DFT results

Compound, Case, Functional, Remark, Result
conversion of RhCl3* + SiH3* to RhCl2* + SiH3Cl* on the Si-terminated (011) slab of RhSi in the MnP structure (unit cell with b < a < c), -, rev-vdW-DF2, further bonds break past the saddle, "rhodium-chlorine distance in the activated complex (bond being broken) 2.44 Å; d(Cl–Si) at the transition state for the incipient bond 2.82 Å; imaginary frequency of the transition state (magnitude, rigid slab) 173 cm-1; net adsorbate charge at the transition state from Bader analysis -1.70 e; ZPE(TS) − ZPE(reactant state) -0.05 eV"
step RhCl* + H* → Rh* + HCl* on the Al/Rh-terminated RhAl(110) surface, -, rev-vdW-DF2, -, "rhodium-chlorine distance in the activated complex (bond being broken) 4.31 Å; d(Cl–H) at the transition state for the incipient bond 1.31 Å; imaginary frequency of the transition state (magnitude, rigid slab) 32 cm-1; net adsorbate charge at the transition state from Bader analysis -1.04 e; ZPE(TS) − ZPE(reactant state) 0.02 eV"
RhCl(PF3)2* → Rh(PF3)2* + Cl* on Rh(111) precovered with 6.4 Cl/nm², slab area 1.57 × 10⁻¹⁴ cm² per cell, rev-vdW-DF2, -, "rhodium-chlorine distance in the activated complex (bond being broken) 3.01 Å; imaginary frequency of the transition state (magnitude, rigid slab) 36 cm-1; net adsorbate charge at the transition state from Bader analysis -0.24 e; ZPE(TS) − ZPE(reactant state) -0.02 eV"